DFT results

With r2SCAN+rVV10, we obtain for a single H atom adsorbed on Mg(0001) a closest Mg separation at the energetically most favourable adsorption site of 1.99 angstrom, a height above the topmost atom of the clean surface at the most stable adsorption site of 0.72 angstrom, a magnitude of the adatom's Hirshfeld magnetic moment (spin only) at the lowest-energy site of 0.00 μB and an E_hcp − E_fcc of -0.019 eV.